DFT results

zinc-blende ZnS (F-43m), +1.6% biaxial strain in the (001) plane
functional: Stillinger-Weber (force field)
energy difference ΔE with respect to the unstrained lattice: 2.569 meV atom⁻¹
avg. in-plane stress (+ = tension): 1.302 GPa

fluorite CdF₂, +2.4% biaxial strain in the (001) plane, other dimensions held
functional: DFT-r2SCAN
energy difference ΔE with respect to the unstrained lattice: 10.50 meV atom⁻¹
avg. in-plane stress (+ = tension): 5.713 GPa

HfSiC₂ (P3m1), +0.8% biaxial strain in the (0001) plane
functional: SevenNet-l3i5+D3(BJ) (machine-learned potential)
energy difference ΔE with respect to the unstrained lattice: 0.746 meV atom⁻¹
avg. in-plane stress (+ = tension): 1.068 GPa

ordered Mg₀.₅Zn₀.₅O (P3m1), +2% biaxial strain in the (0001) plane
functional: rigid-ion Morse (force field)
energy difference ΔE with respect to the unstrained lattice: 3.588 meV atom⁻¹
avg. in-plane stress (+ = tension): 2.016 GPa